Simulation summary

Crystal & Space group & Case & Functional & Remark & Calculated VBM–CBM gap [eV] \\
\hline
(11-20) BaIrO$_6$Sb surface & No. 149 & film thickness 8.0 Å & HSE06 & doubtful: the gap is so narrow that the bands may be crossed or inverted & 0.14 \\
F$_2$O$_2$U & - & 2D sheet & rVV10+SOC & - & 1.79 \\